Simulation summary

orthorhombic Ba4BiTeO in Cmcm | PBEsol (remark: doubtful: it relaxed to a cell whose proportions differ from the given one's by over 8%) | average DOS within approximately ±0.4 eV of the Fermi level: 0.691 states/eV per atom
triclinic silver(II) sulfate in P-1 | HISS | average DOS within approximately ±0.4 eV of the Fermi level: 0.278 states/eV per atom